Computed values

Compound & Case & Functional & Remark & Result \\
\hline
silicon at the coincidence-lattice interface of rhodium (111) with the titanium-terminated (111) face of TiN & 1 solute per 1.00 nm², 16:13 surface unit cell match, twist angle 13.9°, TiN strain -0.4% and -0.4% & DFT-r2SCAN & not checked against measurements; an idealized interface, with no sites tried inside the TiN & E$_{seg}$,min (from a bulk Rh substitutional site, negative if bound) 0.03 eV \\
the asymmetric 52.2° grain boundary (5 -11 3)/(-5 -9 7) (Σ31) in CsCl-type NiAl & - & RPBE & not checked against measurements; may depend on the cell's size & grain-boundary energy γ$_{GB}$ 1.05 J/m2 \\
gas-phase dissociative ionization e⁻ + SnMe2Et → SnMeEt + CH3⁺ + 2 e⁻ & - & ωB97M-V//ωB97X-D3(BJ) & not checked against measurements & thermochemical onset at 0 K 11.42 eV \\
amorphous Al3O3N & one He atom, at one cell's bottleneck, in a ring of 5 Al, 1 N and 4 O atoms, centred 0.96 Å from the nearest atom of the undisturbed glass, closest contact He to Al 2.10 Å, at the transition state & r2SCAN+rVV10 & a learned potential made the glass; bonds of the glass change & largest harmonic wavenumber of the guest species with the host immobilized 620 cm⁻¹; 2nd highest harmonic eigenfrequency of the guest with the glass immobilised 370 cm⁻¹ \\